First-principles data

| Crystal | Space group | System | Theory | Remark | Result |
|---|---|---|---|---|---|
| Hg3 N4 W1 | I4̄2m, #121 | +2% uniaxial strain along [001] | MACE-MPA-0 (machine-learned potential) | - | energy relative to the unstrained structure 1.027 meV/atom; applied uniaxial stress (σ > 0 for tension) 0.992 GPa |
| Hf3 Nb1 O8 | P4̄m2, #115 | -2.25% biaxial strain in the (001) plane | PET-OMat-S (machine-learned potential) | - | energy relative to the unstrained structure 19.85 meV/atom; ⟨σ_∥⟩ (tension positive) -13.03 GPa |
| Mo1 S3 Se1 W1 | - | ultrathin sheet, +2% uniaxial strain in its plane, at right angles to a shortest lattice vector, other dimensions held | PET-OMat-S (machine-learned potential) | - | energy relative to the unstrained structure 4.403 meV/atom; in-plane uniaxial stress (+ tensile, − compressive) 2.317 N/m |
| Hf1 S2 Se4 Sn2 | Cm, #8 | +0.8% uniaxial strain along [010] | r2SCAN+D3(BJ) | - | energy relative to the unstrained structure 0.543 meV/atom; applied uniaxial stress (σ > 0 for tension) 0.897 GPa |
| Cu3 Ni1 Ru1 | Imm2, #44 | +2.25% shear strain between [010] and [100] | PET-MAD-S 1.6 (machine-learned potential) | - | energy relative to the unstrained structure 2.092 meV/atom; shear stress τ 2.579 GPa |
| Ag1 Br6 Cs2 Cu1 | I4/mmm, #139 | +3% biaxial strain in the (001) plane | DFT (r2SCAN) | - | energy relative to the unstrained structure 7.274 meV/atom; ⟨σ_∥⟩ (tension positive) 1.132 GPa |
| I5 In4 Na1 | R3̄m, #166 | +1.2% biaxial strain in the (0001) plane | DFT-PBEsol | - | energy relative to the unstrained structure 0.493 meV/atom; ⟨σ_∥⟩ (tension positive) 0.171 GPa |
| Ag1 Au3 Cu1 Sn3 | P3m1, #156 | +3% biaxial strain in the (10-10) plane, other dimensions held | DFT-PBEsol | doubtful | energy relative to the unstrained structure 21.23 meV/atom |
| Al2 As3 In3 Sb2 | Imm2, #44 | +1% biaxial strain in the (010) plane | DFT (r2SCAN) | - | energy relative to the unstrained structure 1.997 meV/atom; ⟨σ_∥⟩ (tension positive) 1.125 GPa |
| Cu2SiSe3 | Cc | +0.75% biaxial strain in the (010) plane | DFT-PBEsol | - | energy relative to the unstrained structure 0.861 meV/atom; ⟨σ_∥⟩ (tension positive) 0.952 GPa |
| Bi2 Cs1 Na1 O12 Ti4 | Amm2, #38 | -1.5% biaxial strain in the (001) plane | DFT (r2SCAN) | - | energy relative to the unstrained structure 3.716 meV/atom; ⟨σ_∥⟩ (tension positive) -2.769 GPa |
| Hf4ZrSnN8 | Amm2 | +2.4% uniaxial strain along [010], other dimensions held | DFT-PBEsol | - | energy relative to the unstrained structure 11.25 meV/atom; applied uniaxial stress (σ > 0 for tension) 12.58 GPa |